compound  theory  d_reactant(B-P), leaving ligand [angstrom]  total Mayer-Wiberg bond order to the leaving ligand  relaxed force constant of the dissociating bond [N/m]  total Bader charge of the departing ligand in the reactant complex [e]  electronic dissociation energy to unrelaxed fragments [kJ/mol]
gas-phase reaction BCl3(PH3) → BCl3 + PH3  PBE0-D3(BJ)  1.991  0.84  131  0.21  148